1. NH3 on CH2CHCHCH2-precovered Ru(0001) (2.0 CH2CHCHCH2/nm²), 1.02 nm² cell: optB88-vdW//rev-vdW-DF2 (remark: the same calculation in rev-vdW-DF2 missed its lab check on clean surfaces) adsorption energy, with more negative values meaning stronger binding -0.80 eV, ΔΔE_ads vs. clean surface (positive = weaker binding) 0.37 eV
2. the aqueous cleavage of the Y-O bond of YCl2(H2O)-OY(OH)2(H2O) (a cluster model of Y2O3) by F⁻, 3 further explicit waters, etchant at 1 mol/L, a path on which the metal first binds the new group: ωB97M-V/C-PCM//B3LYP-D4 (remark: this method missed its lab check; includes the metal's uptake of water; the metal may hold too few waters; forms with a further bridge, which can be much lower, were left out) G(reactant complex) − G(separated reactants) at 25 °C -159.0 kJ/mol, Gibbs free energy of the first transition state (Y-F bond formation) relative to the separated reactants at 25 °C -132.9 kJ/mol, relative free energy of the pre-cleavage intermediate carrying a new non-aqua ligand on the metal (25 °C, sum of isolated reactants set to zero) -175.7 kJ/mol, free energy of the second transition state (Y–O bond breaking) relative to the isolated reactants at 25 °C -105.5 kJ/mol, ΔG of the product complex vs. separated reactants (25 °C) -113.7 kJ/mol
3. monoclinic ZrO2 in P21/c symmetry with an Si fraction of 6.25% on the cation sites, dopants occupying neighbouring cation planes in turn, the planes normal to c of the polar phase, stress-free, Zr30Si2O64 cell: r²SCAN (remark: not checked against measurements; the monoclinic phase is strongly distorted) shortest cell edge in the pseudocubic setting 5.140 Å, intermediate pseudocubic lattice constant 5.158 Å, longest pseudocubic lattice parameter 5.391 Å
4. NiSi2 [Fm-3m], unsupported 0.45-nm-thick nanosheet with (100) faces, made, 3 atomic layers, both faces Si-terminated, 300 K, current along [001]: PBEsol on rescaled r²SCAN geometries (remark: not checked against measurements) Sharvin conductance per unit width with EF shifted by -0.2 eV 8.55 G₀/nm, Sharvin conductance per unit width with EF shifted by -0.1 eV 8.81 G₀/nm, Sharvin conductance per unit width with EF shifted by +0.1 eV 8.48 G₀/nm, Sharvin conductance per unit width with EF shifted by +0.2 eV 8.33 G₀/nm
5. titanium silicate model compound Si(OH)3-OTi(OH)3 undergoing Si–O cleavage by H3PO4 in aqueous medium, 3 further explicit waters, etchant at 1 mol/L, associative path: r²SCAN-D4/SMD//B3LYP-D4 (remark: this method missed its lab check; includes the metal's uptake of water; the metal may hold too few waters; forms with a further bridge, which can be much lower, were left out) ΔG of the product complex vs. separated reactants (25 °C) 11.7 kJ/mol
6. gaseous HfCl3(O2CH)⁻, doublet, anion of: trichloro(formato)hafnium: ωB97X-D3(BJ) minimum Hf–Cl distance between central atom and ligand 2.416 Å, longest Hf(center)–Cl(ligand) distance 2.440 Å, minimum Hf–O distance between central atom and ligand 2.281 Å, longest Hf(center)–O(ligand) distance 2.294 Å, min ∠Cl-Hf-Cl 93 °, largest Cl–Hf–Cl bond angle 174 °
7. amorphous 1:4:1 indium-gallium-zinc oxide, O atom (bonded to 3 Ga; 2.63 Å from the defect) at an O vacancy holding one H (charge +1; as H on metal; the missing O was bonded to 3 Ga; nearest metals Ga at 1.8 Å, Ga at 2.0 Å, Ga at 2.1 Å, Ga at 2.8 Å and Ga at 3.4 Å): r²SCAN (remark: not checked against measurements; a learned potential made the glass; without the cell's charged background, about 0.2 eV higher per unit of positive charge; with the core hole its sign may differ) O 1s binding energy shift in the initial-state approximation, relative to the O mean in the pristine film 0.83 eV, O 1s binding energy shift without final-state effects, relative to the same atom in the absence of the defect 0.33 eV
8. COS on clean anatase TiO2(101), coverage 0.86 per nm², intact: ωB97M-V//r²SCAN+rVV10 (remark: not checked against measurements) Ead (negative values indicate attraction to the surface) -0.50 eV
9. the bcc W(110) / 7 N atoms per nm² / fcc Cu(111) junction, listed from the bottom up, matched at 14:18 surface cells, strained by up to 1.3%, each crystal's close-packed rows turned from the last one's by 6°: r²SCAN + Landauer transport (remark: this method missed its lab check on sharp joins of pure metals; an idealized interface; a lower structure may exist) specific resistance 1.70 fΩ m², mean electron reflectivity seen from the lower W 55.1 %, average electron reflection coefficient, incident from the top Cu 67.6 %, areal Landauer conductance 0.3616 ×10¹⁵ S/m²
10. Cu [Fm-3m], Rh-O pair (Rh on Cu's site and interstitial O), 108-site supercell, 2.06 Å apart, sharing 4 host neighbours, O beside 5 Cu: PBEsol on rescaled r²SCAN geometries (remark: not checked against measurements) binding energy of the complex (positive if association is favoured) -0.234 eV
11. V_O with 2 added H near the a-SiO2/a-InGaZnO4 interface, 0.7 Å into the amorphous InGaZnO4 from interface 2: r²SCAN (remark: one site in one model; a lower structure may be missing; the passivant doesn't stay bonded at the defect; includes a wider rearrangement of the stack; an unsure charge correction; its depth differs with its charge; not checked against measurements) binding energy of 2 H relative to free atoms (positive = bound), with the Fermi level at the valence band maximum of amorphous InGaZnO4 9.19 eV, total detachment energy of 2 H to free atoms, Fermi level at midgap of amorphous InGaZnO4 7.68 eV, binding energy against dissociation into 2 free H atoms (positive = bound), at EF = EC of amorphous InGaZnO4 6.17 eV
12. the reaction COOH* → CO2* + H* on Si-terminated Mo3Si(110): rev-vdW-DF2 length of the breaking O-H bond in the transition state 1.31 Å, ν_imag of the transition state (magnitude, slab frozen) 1359 cm-1, q_ads(TS), net Bader charge -1.40 e, zero-point vibrational energy correction to the forward reaction barrier -0.20 eV
13. a-InGaZnO4 (cooling rate 270 K/ps), O atom (bonded to 1 In and 2 Ga at 1.86 to 2.34 Å), defect-free, quenched sample 5: HSE06 on r²SCAN geometries (remark: such values missed their lab check; a learned potential made the glass) nuclear quadrupole coupling constant C_Q of ¹⁷O 4.71 MHz
14. Zr-site Ir in amorphous Cu50Zr50, mean over sites: r²SCAN (remark: not checked against measurements; a learned potential made the glass; only 1 site gave a value) substitutional formation energy referenced to bulk Ir and bulk Zr -0.71 eV
15. wurtzite GaN [P63mc], Fe on Ga's site next to a vacancy of N, charge 0, spin 2, about Cs symmetry, nucleus: Ga with 3 N at 1.94 Å, 3.08 Å from the atom with the most spin: r²SCAN on HSE06 geometries e²qQ/h for ⁶⁹Ga 39.9 MHz, Voronoi spin population of the atom 0.020 electrons
16. dissociation of gaseous Rh(NH2) into Rh and NH2: B2GP-PLYP-D3(BJ)//ωB97X-D3(BJ) (remark: not checked against measurements; a ground state's spin is unsure; an atom's spin-orbit lowering may be too small) BDE at 0 K 2.49 eV
17. the aqueous cleavage of the Si-O bond of Si(NH2)3-OSiH3 (a cluster model of silicon oxynitride) by water (helped by H3PO4), 3 further explicit waters, etchant at 1 mol/L, associative path: ωB97M-V/SMD//B3LYP-D4 (remark: this method missed its lab check) ΔG_IM4 relative to the sum of the isolated reactants (adduct, T = 25 °C) -40.9 kJ/mol, Gibbs energy of the fifth transition state relative to the separated reactants (Si-O forms and H transfer, 25 °C) -19.3 kJ/mol, ΔG of the fifth intermediate (adduct) vs. separated reactants at 25 °C -86.3 kJ/mol, Gibbs energy of the sixth transition state relative to the separated reactants (Si-O breaks and H transfer, 25 °C) -13.1 kJ/mol, ΔG of the product complex vs. separated reactants (25 °C) -41.9 kJ/mol
18. 3C-SiC [F-43m], Sc at the Si position, charge -1: r²SCAN + T-matrix (remark: not checked against measurements; the defect's scattering is probably a little low; a weak resonance can come from the cell's size) phonon frequency at the scattering resonance 6.0 THz
19. monolayer of PtS2 atop a polar Ga2S3 monolayer isostructural with α-In2Se3, 1×1 on 1×1 cells, the polar layer strained to fit, as the polar layer's dipole switches from away from PtS2 to toward it: HSE06-D3(BJ) on r²SCAN+rVV10 geometries (remark: not checked against measurements) ΔE per unit area 1.01 meV/Å², change in the vacuum electrostatic potential offset V_top − V_bottom 3.396 V
20. aqueous cleavage of the Si-As bond of SiH2(OH)-AsH2 (a cluster model of arsenic-doped silicon) by F⁻, 3 further explicit waters, etchant at 1 mol/L, associative path: LC-ωPBE-D3(BJ)/SMD//B3LYP-D4 (remark: this method missed its lab check; the change with temperature is unreliable) log10(k_Eyring/s⁻¹) per bond at 80 °C with 1 mol/L etchant 3.6
21. dissociative electron attachment to gas-phase IrO2Cl2 yielding Cl⁻ and IrO2Cl: ωB97M-V//ωB97X-D3(BJ) (remark: not checked against measurements) Eth (thermochemical, 0 K) -2.27 eV
22. OH⁻ attack on a WO2(OH)-OWO2OH cluster representing WO3 with W–O bond rupture in aqueous medium, no further explicit waters, etchant at 1 mol/L, hydrolysis: LC-ωPBE-D3(BJ)/SMD//B3LYP-D4 (remark: this method missed its lab check; includes the metal's uptake of water; the metal may hold too few waters; with so few waters the separated reactants lie too high, so the etchant seems too reactive; forms with a further bridge, which can be much lower, were left out) G(reactant complex) − G(separated reactants) at 25 °C -138.5 kJ/mol, ΔGTS relative to the free reactants for W–O bond scission at 25 °C -119.9 kJ/mol, ΔG of the product complex vs. separated reactants (25 °C) -122.5 kJ/mol
23. hydroxylated α-cristobalite SiO2(101) with 4.9 single silanols per nm², reaction O-WF5* + ZnEt2 → O-WEtF4* + ZnEtF (ligand swap with a co-reactant; following O-H* + WF6 → O-WF5* + HF; the grafted W is bonded to one O of the surface), 1.63 nm² cell: transition-state theory on r²SCAN+rVV10 (remark: not checked against measurements; a higher saddle may lie on the way; the products lie above the transition state) log10 of the rate constant in s⁻¹ from the adsorbed state at 100 °C 4.9, log10 of the rate constant in s⁻¹ from the adsorbed state at 200 °C 6.3, log10 of the rate constant in s⁻¹ from the adsorbed state at 300 °C 7.2, log10 of the rate constant in s⁻¹ from the adsorbed state at 400 °C 7.9
24. rhombohedral Ni3C: rev-vdW-DF2 (remark: not checked against measurements) heat of formation at 298 K from harmonic phonons 0.026 eV atom⁻¹
25. the gas-phase dissociation BH3(PH3) → BH3 + PH3: PBE0-D3(BJ)//ωB97X-D3(BJ) (remark: not checked against measurements) BDE at 0 K 1.15 eV
26. amorphous indium gallium zinc oxide (In:Ga:Zn = 1:2:1 in atomic ratio) with interstitial hydrogen, 171-atom sample no. 4: HSE (remark: a learned potential made the glass; the activation energy is too high, to judge by measurements) macroscopic migration barrier, highest saddle on the easiest long-range path minus deepest-site energy, q = +1 1.49 eV
27. product complex of the gas-phase reaction Hf(CH3O)3Cp + SiF(OH)(OSiH3)2 → Hf(OSiF(OSiH3)2)(CH3O)2Cp + CH3OH, singlet; second reactant: a molecular model of a silanol beside a fluoride; surface modeled: silica: ωB97X-D3(BJ) Hf–O distance (bond broken in the reaction) 2.38 Å, Mayer bond order of the Hf–O bond broken in the reaction 0.34, H–O distance (bond broken in the reaction) 1.97 Å, Mayer bond order of the H–O bond broken in the reaction 0.04, distance between the Hf and O atoms that become bonded in the reaction 2.05 Å, Mayer bond order of the Hf–O bond formed in the reaction 0.71
28. the reaction Mo((CH3)3CN)N* → MoN* + (CH3)3CN* on Mo/N-terminated β-Mo2N(001): harmonic transition-state theory on r²SCAN+rVV10//rev-vdW-DF2 (remark: the same calculation in rev-vdW-DF2 missed its lab check on barriers; the program warned about an electronic state) log10 k_fwd (s⁻¹) at 200 °C 2.3, log10 k_fwd (s⁻¹) at 300 °C 4.1, log10 k_fwd (s⁻¹) at 400 °C 5.3
29. InAl7N8 [Cm], interstitial Co, an ordered alloy, with the pure elements as reservoirs: HSE (remark: a lower state may be missing; a hybrid suits this metal reservoir poorly; not checked against measurements) defect formation enthalpy with the Fermi energy at midgap 3.37 eV, energetically most favorable charge state, Fermi level halfway between VBM and CBM 1 e, energy of formation for net charge +3 with the electron chemical potential at the VBM -0.81 eV, energy of formation for net charge +2 with the electron chemical potential at the VBM -0.36 eV, energy of formation for net charge +1 with the electron chemical potential at the VBM 1.10 eV, energy of formation for net charge 0 with the electron chemical potential at the VBM 5.03 eV
30. hydroxylated monoclinic ZrO2(-111), with 4.5 bridging OH per nm², reaction C2H3O2* + H2 → AcOH + H* at a full inhibitor layer of acetic acid (bound by AcOH + OH* → C2H3O2* + H2O; 4.5 per nm²), 1.33 nm² cell, gas at 10 Pa: transition-state theory on HSE06-D3(BJ)//r²SCAN+rVV10 (remark: r2SCAN+rVV10 missed its lab check on layers' densities and losses; an unconfirmed saddle; the loss may only thin the layer; with estimated vibrations) log10 of the site-normalized net reaction rate in s⁻¹ at 150 °C, with competing channels neglected -17.9, log10 of the site-normalized net reaction rate in s⁻¹ at 250 °C, with competing channels neglected -13.0, log10 of the site-normalized net reaction rate in s⁻¹ at 350 °C, with competing channels neglected -9.7, log10 of the site-normalized net reaction rate in s⁻¹ at 450 °C, with competing channels neglected -7.3
31. the gas-phase reaction AsI2 → AsI + I: CCSD(T)//PBE0-D3(BJ) bond dissociation enthalpy (BDE) at 298 K 185.1 kJ/mol
32. wurtzite AlN [P63mc], interstitial O, charge -2, no free-carrier scattering, 1e20 defects/cm³, averaged over directions: HSE06 (partly with r²SCAN force constants) + T-matrix and Boltzmann transport (remark: the same calculation in r2SCAN missed its lab check on dopants that give free carriers; the defect's scattering is probably a little low) suppression of the phonon thermal conductivity at room temperature 65 %, Δ(1/κ) at room temperature 5.5 m K/kW